- Ca3SnF2 [Cmcm], neutral F vacancy, 24-atom cell, from the pure elements: PBEsol formation energy 6.30 eV
- W2TiMoSe8 [No. 25], neutral Se self-interstitial, 24-atom cell, from the pure elements: PET-OMAD-S (machine-learned potential) (remark: doubtful: it includes the strain energy of another functional's geometry) formation energy 2.13 eV
- RbGaSbH [No. 156], neutral Ga on the Sb site, 36-atom cell, from the pure elements: PBEsol formation energy 1.46 eV
- ZrTi2AgN [No. 123], neutral Ti-site vacancy, 30-atom cell, from the pure elements: PBEsol formation energy 2.43 eV
- Zr4InTe8 [R-3m], neutral N interstitial, 26-atom cell, from the pure elements: PET-OMAD-S (machine-learned potential) formation energy -0.14 eV
- In2Ga3PSb4 [No. 8], neutral Sb-site vacancy (next to 3 Ga and 1 In), 30-atom cell, from the pure elements: PBEsol (remark: doubtful) formation energy 1.96 eV
- Fe4AlSi3 [No. 123], neutral Si-site vacancy (site 2 of 3), 32-atom cell, from the pure elements: r2SCAN formation energy 4.24 eV
- LaRh2P2 [No. 154], neutral La on the Rh site (site 2 of 2), 30-atom cell, from the pure elements: r²SCAN+SOC (remark: doubtful: it includes the strain energy of another functional's geometry) formation energy 2.93 eV
- MgCdS2 [P-4m2], neutral S vacancy, 32-atom cell, from the pure elements: PBEsol formation energy 3.17 eV
- Pb7S3Se3Te [No. 1], neutral Te on the Se site (site 3 of 3), 28-atom cell, from the pure elements: HSE06 formation energy 0.48 eV
- PtPd3In4 [No. 166], neutral Pt-site vacancy, 32-atom cell, from the pure elements: PET-OMAD-S (machine-learned potential) formation energy 0.80 eV
- VSnS4 [P21/c], neutral S-on-V antisite, 24-atom cell, from the pure elements: r2SCAN (remark: doubtful) formation energy 4.36 eV